Mo_i in Si-rich a-SiN:H with 13 at.% H, q = 0, ensemble mean over amorphous models, lowest-energy site in each by r2SCAN (remark: this method missed its lab check; the glass is a bond-switching model) -> NN distance around Mo 1.79 angstrom